Calculations on Cr4SeS7 [Cm, monoclinic] with HSE (remark: doubtful: it includes the strain energy of another functional's geometry) yield an energy of mixing from CrS2 and CrSe2 in the P63/mmc structure of 1.906 meV/atom.